Calculated properties

compound	symmetry	functional	hole polaron coupling constant α	Fröhlich coupling constant α_e
Be2CuGaTe4	I-42m, no. 121	r²SCAN	0.22	0.20